Simulation summary

According to LAK on r2SCAN geometries, an In atom (bonded to 5 O at 2.09 to 2.28 Å) in amorphous In-Ga mixed oxide with a molar In-to-Ga ratio of 3:1 (quenched sample no. 7, free of defects) (remark: such values missed their lab check, which had only other elements; a learned potential made the glass) has a quadrupole coupling C_Q of ¹¹⁵In of -203 MHz.
At the HSE06 on r2SCAN geometries level, an In atom (bonded to 5 O and 1 H; to 6 O without the defect; 2.09 Å from the defect) at an O vacancy holding one H (charge +1; as H on metal; the missing O was bonded to 2 In, 1 Ga and 1 Zn; nearest metals Ga at 1.9 Å, In at 2.3 Å, Zn at 2.5 Å, In at 2.7 Å and In at 3.9 Å) in amorphous multicomponent oxide with In, Ga and Zn cations in a mole ratio of 4:1:1 (remark: such values missed their lab check, which had only other elements; a learned potential made the glass; the sign means little, as η is near 1) shows a quadrupole coupling C_Q of ¹¹⁵In of -177 MHz.
According to r²SCAN, an In atom (bonded to 5 O; 3.80 Å from the defect) at interstitial H (charge +1; as a hydroxyl; nearest metals In at 2.4 Å, In at 2.6 Å, Zn at 2.8 Å, In at 2.8 Å and In at 2.8 Å) in amorphous In-Zn mixed oxide with a molar In-to-Zn ratio of 5:1 (remark: such values missed their lab check, which had only other elements; a learned potential made the glass) has a quadrupole coupling C_Q of ¹¹⁵In of -195 MHz and a field-gradient asymmetry η of 0.83.
At the LAK on r2SCAN geometries level, an In atom (bonded to 5 O; 3.73 Å from the defect) at interstitial H (charge +1; as a hydroxyl; nearest metals In at 2.6 Å, In at 2.7 Å, In at 3.0 Å, In at 3.1 Å and In at 3.1 Å) in amorphous In-Zn mixed oxide with a molar In-to-Zn ratio of 2:1 (remark: such values missed their lab check, which had only other elements; a learned potential made the glass; includes a lasting rearrangement of the glass) shows a quadrupole coupling C_Q of ¹¹⁵In of 331 MHz.
According to r²SCAN, an In atom (bonded to 5 O; 3.18 Å from the defect) at interstitial H (charge -1; as a hydroxyl; nearest metals In at 2.5 Å, In at 2.7 Å, In at 2.8 Å, Ga at 2.8 Å and Ga at 2.9 Å) in amorphous multicomponent oxide with In, Ga and Zn cations in a mole ratio of 10:1:1 (remark: such values missed their lab check, which had only other elements; a learned potential made the glass; it may ionize in a larger cell; metals trap two of the electrons, and in HSE06 such forms are almost never as stable as charge +1) has a quadrupole coupling C_Q of ¹¹⁵In of -218 MHz and a field-gradient asymmetry η of 0.83.
According to HSE06 on r2SCAN geometries, an In atom (bonded to 6 O; 3.05 Å from the defect) at interstitial H (charge +1; as a hydroxyl; nearest metals Ga at 2.4 Å, In at 2.6 Å, Ga at 2.8 Å, Ga at 2.9 Å and In at 3.0 Å) in amorphous In-Ga oxide (In:Ga = 2:1) (remark: such values missed their lab check, which had only other elements; a learned potential made the glass) has a quadrupole coupling C_Q of ¹¹⁵In of 236 MHz.
At the r2SCAN with semicore states level, an In atom (bonded to 6 O at 2.09 to 2.39 Å) in In2O3 in the amorphous state (quenched sample no. 5, free of defects) (remark: such values missed their lab check, which had only other elements; a learned potential made the glass) shows a quadrupole coupling C_Q of ¹¹⁵In of -189 MHz.
According to r²SCAN, an In atom (neighbours O at 2.06, 2.07, 2.16, 2.23 and 2.31 Å; nearest metal Zn at 3.20 Å; 3.67 Å from the defect) at an O vacancy (charge +2; the missing O was bonded to 2 In and 2 Zn; nearest metals Zn at 2.1 Å, Zn at 2.2 Å, In at 2.3 Å, In at 2.8 Å and In at 3.3 Å) in amorphous In-Zn mixed oxide with a molar In-to-Zn ratio of 1:1 (remark: such values missed their lab check, which had only other elements; a learned potential made the glass) has a quadrupole coupling C_Q of ¹¹⁵In of 241 MHz and a field-gradient asymmetry η of 0.60.
According to LAK on r2SCAN geometries, an In atom (bonded to 6 O at 2.07 to 2.62 Å) in amorphous In-Ga-Zn oxide (In:Ga:Zn = 3:2:1) (defect-free, quenched sample 3) (remark: such values missed their lab check, which had only other elements; a learned potential made the glass) has a quadrupole coupling C_Q of ¹¹⁵In of 205 MHz.
At the HSE06 on r2SCAN geometries level, an In atom (bonded to 6 O; to 7 O without the defect; 2.21 Å from the defect) at an O vacancy holding one H (charge -1; as H on metal; the missing O was bonded to 2 In and 2 Ga; nearest metals Ga at 1.9 Å, In at 2.1 Å, In at 2.2 Å, Ga at 2.3 Å and Ga at 3.6 Å) in amorphous In-Ga mixed oxide with a molar In-to-Ga ratio of 1:1 (remark: such values missed their lab check, which had only other elements; a learned potential made the glass; metals trap two of the electrons, and in HSE06 such forms are almost never as stable as charge +1) shows a quadrupole coupling C_Q of ¹¹⁵In of -121 MHz.
According to HSE06 on r2SCAN geometries, an In atom (bonded to 5 O and 1 H; to 5 O without the defect; 2.03 Å from the defect) at interstitial H (charge -1; as H on metal; nearest metals In at 1.8 Å, In at 2.0 Å, Ga at 3.2 Å, Zn at 3.3 Å and Ga at 3.5 Å) in amorphous In-Ga-Zn oxide (In:Ga:Zn = 3:1:1) (remark: such values missed their lab check, which had only other elements; a learned potential made the glass; usually not the lowest form at this charge) has a quadrupole coupling C_Q of ¹¹⁵In of -115 MHz.
According to HSE06 on r2SCAN geometries, an In atom (bonded to 5 O; to 6 O without the defect; 3.58 Å from the defect) at interstitial H (charge -1; as a hydroxyl; nearest metals Zn at 2.4 Å, Ga at 2.6 Å, In at 2.7 Å, In at 2.8 Å and Ga at 3.0 Å) in amorphous multicomponent oxide with In, Ga and Zn cations in a mole ratio of 2:3:1 (remark: such values missed their lab check, which had only other elements; a learned potential made the glass; it may ionize in a larger cell; metals trap two of the electrons, and in HSE06 such forms are almost never as stable as charge +1) has a quadrupole coupling C_Q of ¹¹⁵In of -326 MHz.